zinc-blende CdTe, Sb dopant on a Cd site (Sb_Cd), N↑ − N↓ equivalent to 0 μB at q = +1 and 1 μB at q = 0
functional: DFT-r2SCAN
remark: such values missed their lab check
ΔE_rel at q = +1, initial geometry q = 0: 0.71 eV

CoSi [P213, cubic], P bound to the Co vacancy, 6 Co and 4 Si neighbouring P, after migration of one Si from its own sublattice to that of Co, energy to create the vacancy included, P supplied by P2 gas, Co removed to a pure Co reservoir
functional: DFT-r2SCAN
remark: not checked against measurements
solution energy without ZPE correction: 2.83 eV
solution energy E_sol including zero-point energy: 2.87 eV

Al [Fm-3m], adsorbed atomic O on the (111) surface, unreconstructed, with the B step (close-packed, with a triangular microfacet), on the vicinal (332) surface with terraces 13.1 Å wide, one O per 8.5 Å of step, with O in the terrace's middle, in an fcc hollow, bonded to 3 Al of the terrace
functional: DFT-PBEsol
z − z(unrelaxed terrace): 0.84 Å
d_min(O-Al): 1.85 Å

bare cubic TaN(100), distorted, surface Ta atom (bonded to 5 N, and to Br of the adsorbate; 0.5 Å below the adsorbate-free surface's top heavy atom; one of 2 alike) beside reacted Br2 (split into 2 × Br (on Ta)), coverage 0.65 per nm²
functional: r2SCAN ΔSCF on r2SCAN+rVV10 geometries
remark: its lab check passed, but had no case like this; the thin slab distorts; the surface is metastable, as it has a lower form; the slab is probably too thin, so it may be 0.4 eV off; its calibration, in a metal, may not carry over; other products may be lower
Ta 4f7/2 binding energy (referenced to the Fermi level, calibrated to one measured line): 24.00 eV

clean (110) surface of InSb, reaction Al(CH3)3(g) → Al(CH3)2* + CH3* (dissociative adsorption; Al(CH3)2 goes to the Sb atom and CH3 to the In atom) at two bonded surface atoms (bare In and bare Sb), lateral cell area of 1.80 nm²
functional: r2SCAN+rVV10
Al-Sb bond length of the newly formed bond in the product: 2.63 Å
C-In bond length of the newly formed bond in the product: 2.18 Å

alpha-Al2O3 [R-3c], Ta on Al's site, net spin 1 μB at charge +1 and 2 μB at charge 0
functional: DFT-r2SCAN
ΔQ in the one-dimensional configuration coordinate diagram (+1/0): 1.24 amu^½ Å
max. atomic displacement, +1/0: 0.11 Å

antimonselite (Sb2Se3), interstitial As atom (As_i), under the most favourable growth conditions for the dopant, Δμ_As = 0 eV relative to the elemental phase
functional: r2SCAN+rVV10 with HSE06 band edges
remark: a lower state may be missing; not checked against measurements
formation energy at the VBM for charge state +3: -0.85 eV
formation energy at the VBM for charge state +2: -0.06 eV
formation energy at the VBM for charge state +1: 0.61 eV
formation energy at the VBM for charge state 0: 1.55 eV
formation energy at the VBM for charge state -1: 2.16 eV
formation energy at the VBM for charge state -2: 3.80 eV

amorphous phase of In-Ga-Zn-O with 1:1:4 cation stoichiometry, O atom (bonded to 1 Ga and 3 Zn; 3.67 Å from the defect) at interstitial H (charge -1; as a hydroxyl; nearest metals Zn at 2.3 Å, Zn at 2.5 Å, Zn at 2.5 Å, Zn at 2.6 Å and Zn at 2.9 Å)
functional: DFT-r2SCAN
remark: such values missed their lab check; a learned potential made the glass; metals trap two of the electrons, and in HSE06 such forms are almost never as stable as charge +1; includes a lasting rearrangement of the glass
¹⁷O NMR quadrupolar coupling parameter C_Q: -1.92 MHz
asymmetry ηQ of the quadrupole coupling tensor: 0.29